At the r²SCAN level, Ag$_2$Cl$_6$CuMg (space group P1) shows a minimum Cu–Cl interatomic distance of 2.31 Å, a minimum Mg–Cl interatomic distance of 2.42 Å and a minimum Ag–Cl interatomic distance of 2.55 Å.

At the r2SCAN+U level, RuCrLaO6 (space group P-1) shows a minimum Cr–O interatomic distance of 1.85 Å, a minimum Ru–O interatomic distance of 1.92 Å and a minimum La–O interatomic distance of 2.42 Å.

At the r²SCAN level, Ca$_2$CuNi$_3$ (space group R$\bar{3}$m) shows a minimum Ni–Cu interatomic distance of 2.53 Å and a minimum Ca–Ni interatomic distance of 2.97 Å.

According to r2SCAN+rVV10, PbVF7 (space group P-1) has a minimum V–F interatomic distance of 1.76 Å and a minimum Pb–F interatomic distance of 2.29 Å.

According to r²SCAN, Pt$_3$Pu$_5$ (space group P6$_3$/mcm) has a minimum Pu–Pt interatomic distance of 2.89 Å and a Pu–Pu nearest-neighbor distance of 3.01 Å.

According to r2SCAN+rVV10, C6H5K2NaO7 (space group P-1) has a minimum H–O interatomic distance of 0.99 Å, a minimum H–C interatomic distance of 1.09 Å, a minimum C–O interatomic distance of 1.25 Å, a minimum Na–O interatomic distance of 2.36 Å and a minimum K–O interatomic distance of 2.62 Å.

According to r2SCAN+U+rVV10, Br$_8$Li$_3$Mo (space group P2) has a minimum Mo–Br interatomic distance of 2.49 Å and a minimum Li–Br interatomic distance of 2.52 Å.

According to r²SCAN, EuSiN2 (space group I-42d) has a minimum Si–N interatomic distance of 1.75 Å and a minimum Eu–N interatomic distance of 2.58 Å.